First-principles data

2H-CuScO2 (space group P63/mmc), Mg on Cu's site, in the growth that favours it most by r²SCAN with HSE06 band edges (remark: further charges may be stable) → formation energy with Fermi level in mid gap 2.83 eV
monoclinic La3ONS2 (space group #12), S-site vacancy (V_S), 4i site at (0.37, 0, 0.52), under the growth conditions most favorable for the defect by r²SCAN with HSE06 band edges (remark: further charges may be stable) → formation energy with Fermi level in mid gap -0.41 eV
orthorhombic ZnSnAsP (space group #24), substitutional O on the As site (O_As), in the growth limit that most favours this defect by r²SCAN with HSE06 band edges → formation energy with Fermi level in mid gap 1.94 eV
tetragonal ordered In0.5Ga0.5As (space group #122), Ga-on-In antisite (Ga_In), in the growth limit that most favours this defect by r²SCAN+rVV10 with HSE06 band edges → formation energy with Fermi level in mid gap 0.09 eV
orthorhombic La3CuO2S3 (space group #62), La-site vacancy (V_La), growth environment most conducive to this defect, lattice site 4c (0.37, 0.25, 0.1) by r²SCAN with HSE06 band edges (remark: further charges may be stable) → formation energy with Fermi level in mid gap 0.34 eV
orthorhombic IrS2 (space group #62), substitutional As on the S site (As_S), growth environment most conducive to this defect, lattice site 4c (0.26, 0.25, 0.68) by r²SCAN with HSE06 band edges → formation energy with Fermi level in mid gap 0.56 eV
monoclinic K2ZrGe2O7 (space group #15), substitutional Dy on the K site (Dy_K), in the growth limit that most favours this defect by r²SCAN with HSE06 band edges (remark: further charges may be stable) → formation energy with Fermi level in mid gap 1.14 eV
K2Te (space group Fm-3m), interstitial K, in the growth that favours it most by r²SCAN+rVV10 with HSE06 band edges → formation energy with Fermi level in mid gap -0.79 eV